- monoclinic NaNiO2, (001) biaxial strain, ε = +1.5%: MACE-MPA-0 (machine-learned potential) E_strain 4.418 meV/atom, mean in-plane stress σ_∥ (positive = tensile) 4.452 GPa